First-principles data

Task: estimate the DFT (PBEsol) result for SrSnHf2O6 (P4/mmm) (external pressure of 2 GPa).
Answer: computed band gap 3.0 eV

Task: estimate the DFT (r2SCAN) result for MoMnP2 (P-3m1).
Answer: computed band gap 0.0 eV

Q: What does r²SCAN+D3(BJ) give for In4Ga2P3As3 (Cm)?
A: The computed band gap is 0.7 eV.

Q: What does vdW-DF-C09 give for MgNiTi2O6 (R3) (at 7.5 GPa)?
A: The computed band gap is 1.1 eV.

Task: estimate the DFT (r2SCAN) result for In2AsF (P4/nmm).
Answer: computed band gap 0.0 eV

Task: estimate the HSE03 result for La2FeAlO6 (P4/mmm).
Answer: computed band gap 2.0 eV

Q: What does DFT-LDA give for PbHgS2 (Amm2)?
A: The computed band gap is 0.0 eV.

Task: estimate the hybrid DFT (HSE06) result for YScN2 (P4/mmm) (uniaxial strain ε = +2% along [110]).
Answer: computed band gap 0.9 eV

Q: What does hybrid DFT (HSE06) give for Cu3Si4O12 (Im-3)?
A: The computed band gap is 0.0 eV.

Q: What does WC give for SrLa2HfO6 (P21/c)?
A: The computed band gap is 4.4 eV.

Q: What does GFN1-xTB (tight binding) give for Cu4Cl3Br (P3m1) (+2.4% uniaxial strain along [1-100])?
A: The computed band gap is 1.8 eV.

Task: estimate the revPBE result for L12 AuCu3 (Pm-3m).
Answer: computed band gap 0.0 eV
In the lab, it shows a band gap of 0 eV (a metal, no gap).

Task: estimate the B3LYP result for ordered Hf0.5Ti0.5O2 (P-421m) (uniaxial strain ∥ [100]: +1%, transverse dimensions constant).
Answer: computed band gap 4.0 eV
Experimentally, Hf0.5Ti0.5O2 (orthorhombic, Pbcn) has an optical gap of 3.42 eV (nanostructure, nanocrystalline sputtered film, allowed indirect transition, optical transmission).

Task: estimate the vdW-DF-C09 result for Co2PtNiSi4 (Pm) ((010) biaxial strain, ε = +1%).
Answer: computed band gap 0.0 eV

Task: estimate the HSE06@PBE result for Ta2O5 (tantalum(V) oxide) (Pmmn).
Answer: computed band gap 4.1 eV
In the lab, Ta2O5 (phase not stated) shows a band gap of 4.0 eV (approximate).

Task: estimate the DFT-LDA result for ordered ZnS0.5Se0.5 (P3m1) ((0001) biaxial strain, ε = +1.5%).
Answer: computed band gap 1.5 eV